First-principles data

DFT-HSE06 predicts that Hf1 Ni1 Si2 [Pmn21] has a formation energy from the elements of -0.60 eV per atom.
PET-MAD-S 1.6+D3(BJ) (machine-learned potential) predicts that ordered Cs0.5Rb0.5Cl [P4/mmm] has a formation energy from the elements of -2.31 eV per atom.
DFT-r2SCAN gives Zr2TaC3 [P-3m1] a formation energy from the elements of -0.99 eV per atom.
DFT-HSE06 predicts that Li2 Na1 S6 Se3 [Imm2] has a formation energy from the elements of -0.40 eV per atom.
DFT-HSE06 gives CaZnSn [P63/mmc] (remark: doubtful: it includes the strain energy of another functional's geometry) a formation energy from the elements of -0.52 eV per atom.
PET-OMAD-S (machine-learned potential) gives Cd1 Pb1 S1 Te1 [P3m1] a formation energy from the elements of -0.31 eV per atom.
PET-MAD-S 1.6 (machine-learned potential) predicts that NaAg3Cl3Br [P4/mmm] has a formation energy from the elements of -0.97 eV per atom.
PBEsol+D3(BJ) gives Al4 Ga1 N3 P2 [C2] (remark: doubtful: it includes the strain energy of another functional's geometry) a formation energy from the elements of -0.87 eV per atom.
SOGGA gives O1 Se5 Zn6 [Pm] a formation energy from the elements of -0.67 eV per atom.
MACE-MPA-0 (machine-learned potential) gives Bi4 Cd1 Ga4 O1 [R3m] a formation energy from the elements of -0.16 eV per atom.
vdW-DF-cx gives TiHf3SSe7 [P3m1] a formation energy from the elements of -1.40 eV per atom.
vdW-DF-cx predicts that La1 O3 Sb1 [R3m] has a formation energy from the elements of -2.37 eV per atom.
DFT-r2SCAN predicts that Al2 Hf1 Si1 [Cmcm] has a formation energy from the elements of -0.35 eV per atom.
DFT-PBEsol gives Ir1 Si1 Zr1 [Pnma] a formation energy from the elements of -1.18 eV per atom.
optB86b-vdW predicts that Ag1 Au1 Ti4 Zr6 [I4/mmm] (remark: doubtful: it includes the strain energy of another functional's geometry) has a formation energy from the elements of -0.10 eV per atom.
r2SCAN+rVV10 gives Li2InAlSe2S2 [C2] a formation energy from the elements of -1.24 eV per atom.
DFT-PBEsol gives Ba2SrMoO6 [Fm-3m] a formation energy from the elements of -2.72 eV per atom.
WC gives ordered Sr0.5Ca0.5ScPO [Pm] (remark: doubtful: it includes the strain energy of another functional's geometry) a formation energy from the elements of -2.13 eV per atom.
TM gives HgYOSe [C2] (remark: doubtful) a formation energy from the elements of -2.02 eV per atom.
DFT-r2SCAN gives H1 I1 O1 Sr1 [P63mc] a formation energy from the elements of -2.08 eV per atom.
MACE-MPA-0+D3(BJ) (machine-learned potential) predicts that Al1 Bi1 Cd1 S1 [R3m] has a formation energy from the elements of -0.31 eV per atom.
r2SCAN+D4 predicts that zinc silicate (Zn2SiO4) [Cmc21] has a formation energy from the elements of -2.08 eV per atom. Experimentally, Zn2SiO4 (willemite, R-3) has a formation enthalpy of -1645 kJ/mol, or -2.4352 eV/atom (298 K).
rev-vdW-DF2 predicts that Al1 Ba2 Te4 [P21/m] has a formation energy from the elements of -1.24 eV per atom.
r2SCAN+rVV10 gives Co4 V3 Zn1 [R-3m] a formation energy from the elements of -0.16 eV per atom.
RPA@r2SCAN predicts that bismuth selenochloride (BiSeCl) [R3m] (remark: doubtful: it includes the strain energy of another functional's geometry) has a formation energy from the elements of -0.71 eV per atom.
DFT-r2SCAN gives lithium gallium telluride (LiGaTe2) [P3m1] a formation energy from the elements of -0.51 eV per atom.
PET-MAD-S 1.6 (machine-learned potential) gives chalcopyrite CuGaTe2 [I-42d] a formation energy from the elements of -0.36 eV per atom. Experimentally, it has a formation enthalpy of -168.2 kJ/mol.
DFT-HSE06 predicts that Ge2 Ti1 W1 [P-6m2] (remark: doubtful: it includes the strain energy of another functional's geometry) has a formation energy from the elements of -0.10 eV per atom.
DFT-HSE06 gives H5 K2 Sc1 [P4/mmm] (remark: doubtful: it includes the strain energy of another functional's geometry) a formation energy from the elements of -0.32 eV per atom.
DFT-r2SCAN predicts that Ga4 Sr1 [I4/mmm] has a formation energy from the elements of -0.48 eV per atom.
rVV10 predicts that ordered Hf0.25Zr0.75Cl2 [R3m] has a formation energy from the elements of -1.82 eV per atom.
DFT-PBEsol predicts that Al1 Si2 Sr1 [P-3m1] has a formation energy from the elements of -0.34 eV per atom.